First-principles data

Compound; Symmetry; System; Theory; Remark; Result; measured
ordered BCl0.5Br2.5; Pm; at 4 GPa; DSH; -; calculated smallest direct gap 6.022 eV; -
Ca4NiSe6; R-3c; -; PBEsol; without LO-TO splitting; highest zone-center phonon 237 cm⁻¹; -
Pb4Ni4Y3; Immm; -; PBEsol; -; formation energy -0.33 eV per atom; -
RuSrTeO6; P312; -0.75% biaxial strain in the (0001) plane; MACE-MPA-0+D3(BJ) (machine-learned potential); -; "energy relative to the unstrained cell 1.133 meV/atom; mean in-plane stress, positive in tension -1.687 GPa"; -
Co2NiAg; P21/m; -; PBEsol; -; mean distance from the Ag site to its 12 nearest neighbours 2.609 Å; -
Ag2CO3; P21/m; +2% uniaxial strain along [001], other dimensions held; evGW@r2SCAN; -; calculated band gap 2.94 eV; unstrained Ag2CO3 (monoclinic, P21/m): band gap = 2.5 eV
L12-ordered Pt3Co; -; -; PBEsol; -; bulk modulus 266 GPa; -
MnP-type MoAs; Pnma; +1.5% uniaxial strain along [010], other dimensions held; r2SCAN; -; calculated band gap 0.00 eV; -